Simulation summary

* Nb6WC2N5 (space group P1), neutral N-on-C antisite (next to 6 Nb), 28-atom cell, from the pure elements: BEEF-vdW (remark: doubtful: it includes the strain energy of another functional's geometry) formation energy E_f -1.72 eV